Calculations on an O atom (bonded to 1 In and 2 Ga; 3.88 Å from the defect) at an O vacancy (charge +2; the missing O was bonded to 3 Ga; nearest metals Ga at 1.8 Å, Ga at 2.0 Å, Ga at 2.3 Å, Ga at 2.5 Å and Ga at 3.2 Å) in a-InGaO (In:Ga = 1:5) with HSE06 on r2SCAN geometries (remark: such values missed their lab check; a learned potential made the glass; includes a lasting rearrangement of the glass) yield an electric quadrupole coupling constant C_Q of the O-17 nucleus of 4.56 MHz.
With r²SCAN, we obtain for an O atom (bonded to 4 In; 3.95 Å from the defect) at an O vacancy holding one H (charge +1; as H on metal; the missing O was bonded to 4 In; nearest metals In at 2.0 Å, In at 2.2 Å, In at 2.2 Å, In at 2.3 Å and Ga at 3.3 Å) in amorphous In-Ga-Zn-O (In:Ga:Zn = 3:2:1) (remark: such values missed their lab check; a learned potential made the glass) an electric quadrupole coupling constant C_Q of the O-17 nucleus of 2.69 MHz and a η_Q of 0.85.
With HSE06 on r2SCAN geometries, we obtain for an O atom (bonded to 3 In and 1 Zn; 3.25 Å from the defect) at interstitial H (charge +1; as a hydroxyl; nearest metals Zn at 2.4 Å, In at 2.6 Å, In at 2.7 Å, In at 2.7 Å and Zn at 3.0 Å) in amorphous In-Zn oxide (In:Zn = 2:1) (remark: such values missed their lab check; a learned potential made the glass; includes a lasting rearrangement of the glass) an electric quadrupole coupling constant C_Q of the O-17 nucleus of 1.87 MHz.
Calculations on an O atom (bonded to 3 Ga; to 2 Ga without the defect; 2.61 Å from the defect) at interstitial H (charge -1; as H on metal; nearest metals Ga at 1.5 Å, Zn at 2.1 Å, Ga at 2.7 Å, Zn at 2.9 Å and Ga at 3.1 Å) in amorphous Ga-Zn oxide (Ga:Zn = 1:1) with HSE06 on r2SCAN geometries (remark: such values missed their lab check; a learned potential made the glass; usually not the lowest form at this charge; the sign means little, as η is near 1) yield an electric quadrupole coupling constant C_Q of the O-17 nucleus of 3.42 MHz.
With LAK on r2SCAN geometries, we obtain for an O atom (bonded to 1 In and 3 Zn; 3.43 Å from the defect) at interstitial H (charge +1; as a hydroxyl; nearest metals Zn at 2.3 Å, Zn at 2.4 Å, Zn at 2.8 Å, Zn at 2.8 Å and Zn at 2.8 Å) in a-InZnO (In:Zn = 1:5) (remark: such values missed their lab check; a learned potential made the glass; the sign means little, as η is near 1) an electric quadrupole coupling constant C_Q of the O-17 nucleus of 2.34 MHz.
With r²SCAN, we obtain for an O atom (bonded to 2 In and 1 Zn; 3.21 Å from the defect) at an O vacancy (charge +2; the missing O was bonded to 3 In; nearest metals In at 2.3 Å, In at 2.5 Å, In at 3.0 Å, In at 3.6 Å and In at 3.7 Å) in amorphous In-Zn oxide (In:Zn = 5:1) (remark: such values missed their lab check; a learned potential made the glass; includes a lasting rearrangement of the glass) an electric quadrupole coupling constant C_Q of the O-17 nucleus of 3.76 MHz and a η_Q of 0.50.
Calculations on an O atom (bonded to 2 In and 2 Ga; 3.68 Å from the defect) at an O vacancy with one H 3.5 Å away (charge -1; as H on metal; the missing O was bonded to 3 In and 1 Zn; the metals nearest to the vacant site are In at 1.9 Å, In at 2.2 Å, In at 2.2 Å, In at 2.4 Å and Zn at 2.9 Å) in amorphous In-Ga-Zn-O (In:Ga:Zn = 4:2:3) with r²SCAN (remark: such values missed their lab check; a learned potential made the glass; it may ionize in a larger cell; metals trap two of the electrons, and in HSE06 such forms are almost never as stable as charge +1) yield an electric quadrupole coupling constant C_Q of the O-17 nucleus of 1.71 MHz and a η_Q of 0.16.
With LAK on r2SCAN geometries, we obtain for an O atom (bonded to 2 Ga; 3.60 Å from the defect) at an O vacancy (charge +2; the missing O was bonded to 2 Ga and 2 Zn; nearest metals Ga at 2.2 Å, Ga at 2.4 Å, Zn at 2.5 Å, Zn at 2.8 Å and Ga at 3.4 Å) in a-GaZnO (Ga:Zn = 5:1) (remark: such values missed their lab check; a learned potential made the glass) an electric quadrupole coupling constant C_Q of the O-17 nucleus of 4.95 MHz.
With HSE06 on r2SCAN geometries, we obtain for an O atom (bonded to 1 In, 1 Ga and 1 Zn; 3.08 Å from the defect) at an O vacancy with one H 3.7 Å away (charge -1; as H on metal; the missing O was bonded to 1 In, 1 Ga and 2 Zn; the metals nearest to the vacant site are Ga at 1.2 Å, Ga at 1.7 Å, Ga at 2.8 Å, Zn at 3.0 Å and In at 3.3 Å) in non-crystalline InGaZnO4 formed by cooling at 3 kelvin per picosecond (remark: such values missed their lab check; a learned potential made the glass; it may ionize in a larger cell; metals trap two of the electrons, and in HSE06 such forms are almost never as stable as charge +1) an electric quadrupole coupling constant C_Q of the O-17 nucleus of 5.46 MHz.
With LAK on r2SCAN geometries, we obtain for an O atom (of a hydroxyl; neighbours Zn at 1.91 Å (which has 4 O), Ga at 2.03 Å (5 O); H at 0.974 Å; 0.97 Å from the defect) at interstitial H (charge +1; as a hydroxyl; nearest metals Zn at 2.4 Å, Zn at 2.5 Å, Ga at 2.6 Å, Zn at 2.7 Å and Ga at 3.0 Å) in a-GaZnO (Ga:Zn = 2:1) (remark: such values missed their lab check; a learned potential made the glass; includes a lasting rearrangement of the glass; the sign means little, as η is near 1) an electric quadrupole coupling constant C_Q of the O-17 nucleus of 5.73 MHz and a η_Q of 0.92.
With HSE06 on r2SCAN geometries, we obtain for an O atom (bonded to 2 In and 2 Ga; to 1 In and 2 Ga without the defect; 3.46 Å from the defect) at an O vacancy (charge +2; the missing O was bonded to 2 In and 1 Ga; nearest metals In at 2.3 Å, Ga at 2.7 Å, In at 2.8 Å, Ga at 3.1 Å and Ga at 3.3 Å) in amorphous In-Ga-Zn-O (In:Ga:Zn = 1:4:1) (remark: such values missed their lab check; a learned potential made the glass) an electric quadrupole coupling constant C_Q of the O-17 nucleus of -3.54 MHz.
With r²SCAN, we obtain for an O atom (neighbours Ga at 1.88 Å (which has 4 O), In at 2.17 Å (5 O), Zn at 2.25 Å (4 O), In at 2.33 Å (6 O); 2.38 Å from the defect) at an O vacancy holding one H (charge +1; as H on metal; the missing O was bonded to 2 Ga and 1 Zn; nearest metals Ga at 1.8 Å, Zn at 1.9 Å, Ga at 2.8 Å, Ga at 3.2 Å and In at 3.5 Å) in amorphous In-Ga-Zn-O (In:Ga:Zn = 10:1:1) (remark: such values missed their lab check; a learned potential made the glass) an electric quadrupole coupling constant C_Q of the O-17 nucleus of 2.09 MHz and a η_Q of 0.74.